[HSE12+SOC] Li2NbO3 [C2/m], (010)-oriented surface, 8.8 Å film (remark: doubtful: it includes the strain energy of another functional's geometry): surface energy per unit area = 1.72 J/m2
[HISS] Mg2HgZn2Te5 [Imm2], (100) surface, 4.4 Å film (remark: doubtful: it includes the strain energy of another functional's geometry): surface energy per unit area = 0.24 J/m2
[rMS-RPBEl] CrIr [Pmma], (100)-oriented surface, 8.3 Å film (remark: doubtful: it includes the strain energy of another functional's geometry): surface energy per unit area = 2.68 J/m2
[EAM (force field)] Fe2Pt2Pd5 [C2/m], (010)-oriented surface, 3.8 Å film: surface energy per unit area = 2.03 J/m2
[DFT-r2SCAN] Ce2Ni2Sn [Immm], (010) surface, 5.8 Å film (remark: doubtful: it includes the strain energy of another functional's geometry): surface energy per unit area = 1.10 J/m2
[MEAM (force field)] Fe2CoNi3 [P-3m1], (11-20)-oriented surface, 4.9 Å film: surface energy per unit area = 2.11 J/m2
[PET-OMat-S (machine-learned potential)] Mg2Rh2Si [P4/mbm], (100)-oriented surface, 9.1 Å film: surface energy per unit area = 1.75 J/m2
[DFT-r2SCAN] Sr4Mg3Al [P4/mmm], (110) surface, 11.4 Å film: surface energy per unit area = 0.55 J/m2
[DFT-r2SCAN] CaAu3Zn3 [P63/m], (0001)-oriented surface, 10.5 Å film: surface energy per unit area = 0.83 J/m2
[DFT-HSE06] Pd4NiIn5 [P4/mmm], (110)-oriented surface, 4.5 Å film (remark: doubtful: it includes the strain energy of another functional's geometry): surface energy per unit area = 0.94 J/m2
[EAM (force field)] Zr6PtPd [I4/mmm], (100)-oriented surface, 9.3 Å film: surface energy per unit area = 1.43 J/m2
[SevenNet-l3i5 (machine-learned potential)] CaCoGa4 [Pmma], (001) surface, 6.8 Å film: surface energy per unit area = 0.51 J/m2
[HSEsol] Nb5Al [Cmmm], (010)-oriented surface, 13.6 Å film (remark: doubtful: it includes the strain energy of another functional's geometry): surface energy per unit area = 2.80 J/m2
[EAM (force field)] Pt3Pd [P63/mmc], (0001)-oriented surface, 4.6 Å film: surface energy per unit area = 1.98 J/m2
[MS1] ScZrTiAl [P4/nmm], (100)-oriented surface, 10.4 Å film (remark: doubtful: it includes the strain energy of another functional's geometry): surface energy per unit area = 1.59 J/m2
[DFT-r2SCAN] Zr3Co2PdAl3 [P-62m], (10-10) surface, 12.0 Å film: surface energy per unit area = 2.29 J/m2